First-principles data

Crystal & Space group & Case & Method & Remark & Result \\
\hline
Cs2BaMg2S4 & C2/m & - & PBEsol & - & formation energy -1.54 eV atom⁻¹ \\
Ni-Cu compound NiCu$_2$ & #139 & -2.4% uniaxial deformation along [110], cell otherwise fixed & optPBE-vdW & without LO-TO splitting & highest Γ-point phonon frequency 249 1/cm \\